DFT results

- adsorbed CO2 on amorphous SiO2 at an OH coverage of 4.1 groups per nm², molecularly adsorbed at 0.69 per nm²: HSE06-D3//r2SCAN+rVV10 (remark: the same calculation in r2SCAN+rVV10 missed its lab check; one small patch, and a learned potential made the glass; the surface is metastable, as it has a lower form; at best metastable, as a reacted form is lower in r2SCAN+rVV10) E_slab+ads − E_slab − E_ads,free -0.39 eV
- Pt(MeCp)Me3 adsorbed on Si(111), with one H on each top Si atom, molecularly adsorbed at 0.87 per nm²: HSE06-D3//r2SCAN+rVV10 (remark: not checked against measurements) E_slab+ads − E_slab − E_ads,free -0.59 eV
- TiCl4 adsorption on fluorinated monoclinic HfO2(001), bridging F coverage 7.6 nm⁻², molecularly adsorbed at 0.95 per nm²: RPA+rSE@PBEsol//r2SCAN+rVV10 (remark: not checked against measurements; one of several forms of this termination; the surface is metastable, as it has a lower form) E_slab+ads − E_slab − E_ads,free -2.21 eV
- Ru(cymene)(chd) adsorbed on Ru(0001) precovered with 5.7 NH per nm², 1.59 nm² cell, chd: 1,3-cyclohexadiene, cymene: p-cymene: RPBE//rev-vdW-DF2 (remark: the same calculation in rev-vdW-DF2 missed its lab check on clean surfaces) chemisorption or physisorption energy (negative if bound) 0.43 eV
- MeSO3H adsorbed on hydroxylated α-Al2O3(0001), with 15.3 bridging OH per nm², molecularly adsorbed at 0.73 per nm²: HSE06-D3//r2SCAN+rVV10 (remark: not checked against measurements; at best metastable, as a reacted form is lower in r2SCAN+rVV10) E_slab+ads − E_slab − E_ads,free -0.72 eV
- MoO2Br2 adsorbed on Mo(110) precovered with 7.1 NH per nm², 1.12 nm² cell: optB88-vdW//rev-vdW-DF2 (remark: the same calculation in rev-vdW-DF2 missed its lab check on clean surfaces; the layer rearranges into a higher form than its reference, and a lower one may exist; the layer has a lower arrangement that the search missed; the search may have missed a lower arrangement of the layer) chemisorption or physisorption energy (negative if bound) -4.76 eV